Computed values

Ba3STe2 in P-3m1 was studied in DFT (LDA), where its average electron effective mass equals 0.35 m_0.

Within optB86b-vdW, SrThF6 in Fm-3m, No. 225 is found to have an average electron effective mass of 0.67 m_0.

Within DFT-HSE06, TiSiO4 in Pnc2, No. 30 is found to have an average electron effective mass of 1.92 m_0.

Within MN15-L, MgHgS2 in Pmn21, No. 31 is found to have an average electron effective mass of 0.22 m_0.

Rb3At2IBr3Cl3 in Cm, No. 8 was studied in DFT-PBEsol, where its average electron effective mass equals 0.74 m_0.

Within rev-vdW-DF2+U, CaBiSbTiO6 in R3 is found to have an average electron effective mass of 1.38 m_0.

Within MVS, Pb2HfSe4 in I4/mmm, No. 139 (remark: doubtful) is found to have an average electron effective mass of 0.27 m_0.

Within DFT-PBEsol, Rb2NaRhI5Br in Cm, No. 8 (remark: doubtful) is found to have an average electron effective mass of 0.80 m_0.

Within DFT-r2SCAN, LiSbF6 in Fm-3m, No. 225 is found to have an average electron effective mass of 0.99 m_0.

CsRb2InCl4 in P2/m, No. 10 was studied in DFT-PBEsol, where its average electron effective mass equals 0.66 m_0.

Within DFT-r2SCAN, BaSr2S3 in Immm, No. 71 is found to have an average electron effective mass of 0.51 m_0.

BeCdSn2Sb4 in I-4, No. 82 was studied in DFT-HSE06, where its average electron effective mass equals 0.17 m_0.

Within HSE12+SOC, BaCdSe2 in P63/mmc, No. 194 is found to have an average electron effective mass of 0.18 m_0.

Within DFT-PBEsol, Na2TlPBr6 in R-3, No. 148 (remark: doubtful) is found to have an average electron effective mass of 0.54 m_0.

ScInN2 in P3m1, No. 156 was studied in DFT-PBEsol, where its average electron effective mass equals 0.20 m_0.

ScGaSe2O6F2 in Pm, No. 6 was studied in optB88-vdW, where its average electron effective mass equals 0.70 m_0.